{"formula": "ScZrRuPd", "sg": "#216", "xc": "r2SCAN", "plasma frequency [eV]": 5.33, "rms Fermi velocity [×10⁵ m/s]": 5.28, "resistivity times mean free path [×10⁻¹⁶ Ω m²]": 9.55}
{"formula": "NiZn2", "sg": "#63", "xc": "r2SCAN", "plasma frequency [eV]": 6.34, "rms Fermi velocity [×10⁵ m/s]": 7.60, "resistivity times mean free path [×10⁻¹⁶ Ω m²]": 10.1, "lowest plasma frequency [eV]": 5.04, "highest plasma frequency [eV]": 7.77, "resistivity times mean free path along best axis [×10⁻¹⁶ Ω m²]": 6.90}
{"formula": "MnPt2Zn6", "sg": "#12", "xc": "r2SCAN", "plasma frequency [eV]": 5.78, "rms Fermi velocity [×10⁵ m/s]": 8.22, "resistivity times mean free path [×10⁻¹⁶ Ω m²]": 13.0, "lowest plasma frequency [eV]": 4.95, "highest plasma frequency [eV]": 6.56, "resistivity times mean free path along best axis [×10⁻¹⁶ Ω m²]": 10.3}
{"formula": "Ca2Pd3Al4Si", "sg": "#115", "xc": "r2SCAN", "plasma frequency [eV]": 4.95, "rms Fermi velocity [×10⁵ m/s]": 6.44, "resistivity times mean free path [×10⁻¹⁶ Ω m²]": 13.4, "lowest plasma frequency [eV]": 3.04, "highest plasma frequency [eV]": 5.67, "resistivity times mean free path along best axis [×10⁻¹⁶ Ω m²]": 10.2}